Calculated properties

Q: What does DD-PBE0 on r2SCAN geometries give for amorphous SiOCN with 11% H and one added La atom (energetically preferred site of each cell, arithmetic mean over cells) (remark: not checked against measurements; the glass is a bond-switching model; charge or spin leaves the guest in some cells)?
A: The transition level ε(1+/0) measured from the VBM is 4.89 eV.

Q: What does DD-r2SCAN give for Ag on the Hf site (Ag_Hf) in monoclinic HfO₂ in P2₁/c (net magnetization 0 μB (q = -1), 1 μB (q = -2))?
A: The transition level ε(1-/2-) measured from the VBM is 2.40 eV and the transition level ε(1-/2-) measured down from the CBM is 4.18 eV.

Task: estimate the dielectric-dependent range-separated hybrid r2SCAN result for interstitial Cu inside the layer of free-standing monolayer InSe (remark: a shallow level, mostly set by the cell's size; depends on the cell's size; the same atoms are lower as another defect; such values missed their lab check).
Answer: transition level ε(1+/0) measured from the VBM 2.41 eV, transition level ε(1+/0) measured down from the CBM 0.77 eV and (+1/0) charge transition level relative to the vacuum level -4.53 eV

Task: estimate the DFT-HSE06 result for P on the O site (P_O) in HfZrO₄ in P2₁ (ordered alloy structure, 2a position with a local environment of 2 Zr, 1 Hf and 1 O, site–neighbour distances averaging 2.21 Å) (remark: the host's gap may be too narrow; not checked against measurements).
Answer: transition level ε(3+/1+) measured from the VBM 2.84 eV, transition level ε(3+/1+) measured down from the CBM 2.90 eV, transition level ε(1+/1-) measured from the VBM 3.32 eV and transition level ε(1+/1-) measured down from the CBM 2.42 eV

Q: What does DFT-HSE06 give for interstitial Ag in alpha-quartz SiO2 in P3221 (net spin 1 μB at charge +2 and 0 μB at charge +1)?
A: The transition level ε(2+/1+) measured from the VBM is 0.19 eV and the transition level ε(2+/1+) measured down from the CBM is 7.64 eV.

Q: What does dielectric-dependent range-separated hybrid r2SCAN give for Sn on S's site in free-standing monolayer 1T-HfS2 (remark: depends on the cell's size; a charge is only barely stable; such values missed their lab check)?
A: The transition level ε(1+/0) measured from the VBM is 2.06 eV, the transition level ε(1+/0) measured down from the CBM is 0.99 eV and the (+1/0) charge transition level relative to the vacuum level is -5.43 eV.

Q: What does DFT-HSE06 give for In on the Al site (In_Al) in YAl₃N₄ in Cm (ordered compound, not a random alloy, Wyckoff site 2a, 4 × N at d_avg = 1.96 Å) (remark: a charge may not be stable; a lower state may be missing; the host's gap may be too narrow)?
A: The transition level ε(0/2-) measured from the VBM is 3.59 eV and the transition level ε(0/2-) measured down from the CBM is 0.15 eV.

Q: What does DD-r2SCAN give for Cr on the B site (Cr_B) in BN in F-43m (most stable configuration of each charge state) (remark: not checked against measurements)?
A: The transition level ε(1+/0) measured from the VBM is 3.11 eV, the pressure coefficient of the (+1/0) transition level relative to the valence band maximum is 7 meV/GPa and the linear pressure coefficient of E_CBM − ε(+1/0) is -3 meV/GPa.

Q: What does DFT-HSE06 give for Co on the Mo site (Co_Mo) in rhombohedral MoS₂ (remark: less sure for a partly filled d or f shell; this method missed its lab check)?
A: The transition level ε(0/1-) measured from the VBM is 0.38 eV, the transition level ε(0/1-) measured down from the CBM is 0.96 eV, the transition level ε(1-/2-) measured from the VBM is 0.84 eV and the transition level ε(1-/2-) measured down from the CBM is 0.49 eV.

Q: What does DFT-HSE06 give for the Mo interstitial (Moᵢ) in bixbyite Dy₂O₃ (remark: a lower state may be missing; less sure for a partly filled d or f shell; a charge may not be stable; the host's gap may be too narrow; this method missed its lab check)?
A: The transition level ε(5+/4+) measured from the VBM is 1.11 eV, the transition level ε(5+/4+) measured down from the CBM is 4.36 eV, the transition level ε(4+/3+) measured from the VBM is 1.33 eV and the transition level ε(4+/3+) measured down from the CBM is 4.14 eV.

Q: What does DFT-HSE06 give for Ti on Zr's site in ZrO2 in Pca21 (remark: less sure for a partly filled d or f shell; the host's gap may be too narrow; this method missed its lab check)?
A: The transition level ε(0/1-) measured from the VBM is 3.73 eV, the transition level ε(0/1-) measured down from the CBM is 1.79 eV, the transition level ε(1-/2-) measured from the VBM is 4.96 eV and the transition level ε(1-/2-) measured down from the CBM is 0.57 eV.

Q: What does r2SCAN+rVV10 give for hafnium interstitial embedded in the layer of an unsupported 1T-HfSe₂ monolayer (remark: a shallow level, mostly set by the cell's size; depends on the cell's size; the same atoms are lower as another defect; such values missed their lab check)?
A: The transition level ε(1+/0) measured from the VBM is 0.78 eV, the transition level ε(1+/0) measured down from the CBM is 0.17 eV and the (+1/0) charge transition level relative to the vacuum level is -5.12 eV.